We ran r2SCAN on Y4AlCl5 [P-1] and found that its DOS within ~0.4 eV of E_F is 0.356 states/eV per atom.
When neutral V_Ge (9-fold site) in ZrRh6Ge4 [P-6m2] (33-atom supercell) is calculated with PBEsol, the DOS within ~0.4 eV of E_F is 0.578 states/eV per atom.